## reaction W(N(CH3)2)* + H* → W* + HN(CH3)2* on Si-terminated tetragonal WSi2(112)
rev-vdW-DF2 results
remark: this method puts whole depositions too far uphill
reaction energy for separately adsorbed reactants and products: 1.08 eV

## a-InGaZnO4 (cooling rate 3 K/ps), O atom (bonded to 2 In and 1 Ga at 1.84 to 2.17 Å), pristine structure from quench run 1
r2SCAN with semicore states results
remark: such values missed their lab check; a learned potential made the glass
nuclear quadrupole coupling constant C_Q of ¹⁷O: 5.22 MHz